With r2SCAN, we obtain for Y₂Ir₃Si₅ (space group Ibam) a shear modulus of elasticity of 72.7 GPa, a Young's modulus E of 192 GPa, a Poisson coefficient of 0.32, a mass density of 9.00 g cm⁻³, a bulk modulus of elasticity of 175 GPa and an A_U of 0.37.
Calculations on RbICl2 (space group R-3m) with r2SCAN+rVV10 yield an electron DOS effective mass of 2.2 m_e, an electron effective density of states (Nc) at 300 K of 7.9e+19 cm^-3, an E_CB2 − E_CB1 of 3.43 eV, a hole effective mass of 1.4 m_e, a valence band DOS mass of 3.5 m_e and an effective density of states in the valence band at 300 K of 1.6e+20 cm^-3.
With r2SCAN, we obtain for NbCoB (space group P-62m) an EFG V_zz (Nb) of 2.14 ×10²¹ V/m², a quadrupole asymmetry parameter for niobium of 0.23, a magnitude of e²qQ/h at the Nb site of 16.6 MHz, a highest zero-field quadrupole resonance frequency of the Nb nuclei of 2.75 MHz, an EFG V_zz (Co) of 1.98 ×10²¹ V/m² and a quadrupole asymmetry parameter for cobalt of 0.02.
With r2SCAN, we obtain for Mg₂Pd₅Sb₂ (space group P4/mmm) a first-neighbor distance r(Pd–Sb) of 2.59 Å, a first-neighbor distance r(Mg–Pd) of 2.78 Å, a NN Pd–Pd separation of 2.78 Å and a first-neighbor distance r(Mg–Sb) of 3.30 Å.
Calculations on Li₇Ni₅O₁₂ (space group C2) with r2SCAN+U yield an electron DOS effective mass of 10 m_e, an electron effective density of states (Nc) at 300 K of 8.4e+20 cm^-3, a spacing of the two lowest conduction bands in the spin channel of the CBM of 0.21 eV, a hole effective mass of 8.2 m_e, a valence band DOS mass of 13 m_e and an effective density of states in the valence band at 300 K of 1.2e+21 cm^-3.
With r2SCAN, we obtain for RuRh₃In₄ (space group P4/mmm) an elastic constant C11 of 248 GPa, an elastic constant C12 of 143 GPa, an elastic constant C13 of 132 GPa, an elastic constant C33 of 262 GPa, an elastic constant C44 of 91.1 GPa and an elastic constant C66 of 95.0 GPa.
With r2SCAN+rVV10, we obtain for C12H28Br12Cu6N4Pb (space group R-3) a ΔE_f of -0.29 eV/atom.
Calculations on Rb₂CaMgSb₂ (space group P-4m2) with r2SCAN+rVV10 yield a bulk modulus K of 23 GPa.
Calculations on CuFe₂V₃O₁₂ (space group P-1) with r2SCAN+U yield an electron effective mass of 41.00 m_e.
With r2SCAN+rVV10, we obtain for LaGeBi (space group Cmcm) an avg. Im ε_inter for λ from 800 to 2500 nm of 25.
With r2SCAN+U, we obtain for cubic perovskite BaVO₃ a colour parameter L* of 54, a redness (a*) of -8, a b* coordinate in CIELAB colour space of -8 and a C*_ab of 11.
With r2SCAN+rVV10, we obtain for Cs2AgIrCl6 (space group Fm-3m) an electron effective mass of 0.41 m_e.
With r2SCAN, we obtain for Y₂VPd₉ (space group P4/mmm) a net magnetic moment μ of 0.00 μB per atom.
With r2SCAN, we obtain for Y₂InN (space group R-3m) an atomic volume of 21.1 A^3/atom.
Calculations on La₂ZrN₂Te₂ (space group I4/mmm) with r2SCAN yield an effective mass of electrons in the (001) plane of 0.24 m_e.
Calculations on Rh₂Pd₂Pt (space group Cmcm) with r2SCAN yield a g(E_F) of 1.50 per eV per atom.
With r2SCAN, we obtain for Hf₂CrNi₉ (space group P4/mmm) a resistivity–mean free path product along the worst axis of 52.8 ×10⁻¹⁶ Ω m² and a spin polarization P of the electric current of -20 %.
With r2SCAN, we obtain for MoCrRh₄ (space group Amm2) a calculated band gap of 0.00 eV.
With r2SCAN, we obtain for ZrNbRu₂ (space group P4/mmm) a μ_Zr of -0.03 μB and a μ_Ru of 0.21 μB.
Calculations on Mn₂AgAl₃ (space group P4/mmm) with r2SCAN (remark: metallic, and in good metals electrons carry most of the heat) yield a K/μ of 1.62, a longitudinal acoustic velocity of 5.76 km/s, a transverse elastic wave velocity v_t of 3.35 km/s, a mean acoustic wave velocity of 3.72 km/s, a Debye characteristic temperature of 453 K and a minimum lattice thermal conductivity κ_min of 1.2 W/(m K).
Calculations on BaYCuTeSe2 (space group Cmcm) with r2SCAN+rVV10 yield a band-gap shift per unit pressure of -3.9 meV/GPa, a calculated dE_g/d ln V of 0.16 eV, a calculated V(∂E_g^dir/∂V) of -0.47 eV and a bulk modulus of elasticity of 41.8 GPa.
With HSE06, we obtain for delafossite CuFeO2 (space group R-3m) a calculated smallest direct band-gap energy E_g,dir of 1.88 eV.
With r2SCAN+U, we obtain for Ba2Cu3ScO6 (space group P4/mmm) a formation energy relative to the convex hull of 64 meV atom⁻¹ and a mass density of 5.90 g cm⁻³.
With r2SCAN, we obtain for Zr₂Ir₂BiSb (space group Pm) an effective hole mass parallel to b of 0.52 m_e, a hole mass 10° off the bc-plane normal of 0.58 m_e and a hole eff. mass (10° from c) of 0.70 m_e.